Simulation summary

YB2C (Pbam), (100) surface, 6.7 Å film by r2SCAN+D3(BJ) => surface energy 2.7 J/m2
(010)-oriented Al$_{3}$InP$_{4}$ surface (Cm), 9.8 Å thin film by HSE06 hybrid DFT => surface energy 0.8 J/m2
(110)-oriented La$_{4}$CSe$_{3}$ surface (P2/c), 10.7 Å thin film by DFT (PBEsol) => surface energy 0.8 J/m2
(100)-oriented SnPb$_{4}$Se$_{2}$Te$_{3}$ surface (Imm2), 8.9 Å thin film by optB88-vdW (remark: doubtful: it includes the strain energy of another functional's geometry) => surface energy 0.3 J/m2
(11-20)-oriented Zn$_{2}$HgS$_{2}$Se surface (P3m1), 9.9 Å thin film by HSE06 hybrid DFT => surface energy 0.3 J/m2
(110)-oriented PdNbZr$_{2}$ surface (P4/mmm), 9.5 Å thin film by PET-OMAD-S (machine-learned potential) => surface energy 1.7 J/m2
(100)-oriented Cu$_{2}$AgMg surface (I4/mmm), 5.8 Å thin film by r2SCAN+SOC => surface energy 1.2 J/m2
(010)-oriented Zr$_{2}$YCa$_{3}$N$_{6}$ surface (C2/m), 5.0 Å thin film by HISS (remark: doubtful: it includes the strain energy of another functional's geometry) => surface energy 2.5 J/m2
(100)-oriented Al$_{4}$GaSb$_{5}$ surface (I-4m2), 4.4 Å thin film by PET-MAD-S 1.6 (machine-learned potential) => surface energy 0.5 J/m2
α-HGaO2 (Pnma), (010) surface, 5.9 Å film by HSE06 hybrid DFT => surface energy 1.0 J/m2
alpha-quartz GeO2 (P3121), (10-11) surface, 3.4 Å film by AM05 (remark: doubtful: it includes the strain energy of another functional's geometry) => surface energy 1.1 J/m2
(100)-oriented Pt$_{2}$HfScSr surface (I-4m2), 6.8 Å thin film by rev-vdW-DF2 (remark: doubtful: it includes the strain energy of another functional's geometry) => surface energy 1.4 J/m2
(110)-oriented Pd$_{4}$Fe surface (I4/m), 4.3 Å thin film by r2SCAN meta-GGA (remark: doubtful: it includes the strain energy of another functional's geometry) => surface energy 1.9 J/m2
PtSnS (Pca21), (100) surface, 9.2 Å film by r2SCAN+SOC (remark: doubtful: it includes the strain energy of another functional's geometry) => surface energy 1.1 J/m2
(001)-oriented Ni$_{2}$SeTe$_{2}$ surface (P-1), 19.9 Å thin film by DFT (PBEsol) => surface energy 0.3 J/m2
YHfNi2Al4 (Amm2), (010) surface, 6.1 Å film by DFT (PBEsol) => surface energy 2.0 J/m2
(010)-oriented ZrTe$_{2}$ surface (C2/m), 3.9 Å thin film by vdW-DF3-opt1 (remark: doubtful: it includes the strain energy of another functional's geometry) => surface energy 0.6 J/m2
β-PtO2 (Pnnm), (110) surface, 9.5 Å film by HSE12 (remark: doubtful: it includes the strain energy of another functional's geometry) => surface energy 1.9 J/m2
(100)-oriented PdCo$_{2}$Si$_{2}$ surface (P4/mbm), 6.6 Å thin film by DFT (PBEsol) => surface energy 2.5 J/m2
NbSn (Cmcm), (001) surface, 17.7 Å film by MS-PBEl (remark: doubtful: it includes the strain energy of another functional's geometry) => surface energy 1.9 J/m2
(11-20)-oriented GaAuZr surface (P-6m2), 8.7 Å thin film by r2SCAN-L (remark: doubtful: it includes the strain energy of another functional's geometry) => surface energy 1.6 J/m2
(110)-oriented CdMgRb$_{2}$F$_{6}$ surface (Fm-3m), 11.9 Å thin film by BLYP+D3(BJ) (remark: doubtful: it includes the strain energy of another functional's geometry) => surface energy 1.2 J/m2
Ta2PtAl3 (P63/mmc), (10-10) surface, 13.4 Å film by r2SCAN meta-GGA => surface energy 2.2 J/m2
(100)-oriented Hg$_{3}$SSe$_{2}$ surface (Cmc2$_{1}$), 19.2 Å thin film by Stillinger-Weber (force field) => surface energy 0.5 J/m2
Zn3SSeTe (Imm2), (100) surface, 10.1 Å film by OFR2 (remark: doubtful: it includes the strain energy of another functional's geometry) => surface energy 0.4 J/m2
(010)-oriented NiCr$_{4}$ surface (Fmmm), 3.9 Å thin film by DFT (PBEsol) => surface energy 3.1 J/m2
(001)-oriented AgAu surface (Pmma), 10.0 Å thin film by HSE06 hybrid DFT (remark: doubtful: it includes the strain energy of another functional's geometry) => surface energy 0.8 J/m2
(100)-oriented ZnBe$_{3}$O$_{4}$ surface (I-42m), 8.0 Å thin film by r2SCAN meta-GGA => surface energy 3.2 J/m2
MgCd5Te6 (Cm), (010) surface, 6.9 Å film by BLYP (remark: doubtful: it includes the strain energy of another functional's geometry) => surface energy 0.2 J/m2
(100)-oriented In$_{4}$GeS$_{3}$ surface (Pmmn), 5.5 Å thin film by r2SCAN+SOC (remark: doubtful: it includes the strain energy of another functional's geometry) => surface energy 0.3 J/m2
Y2Ga3Al3 (R-3m), (10-11) surface, 10.4 Å film by r2SCAN meta-GGA => surface energy 1.0 J/m2
(100)-oriented CuAgCaSi$_{2}$ surface (I-4m2), 4.1 Å thin film by SCAN+rVV10 (remark: doubtful: it includes the strain energy of another functional's geometry) => surface energy 1.2 J/m2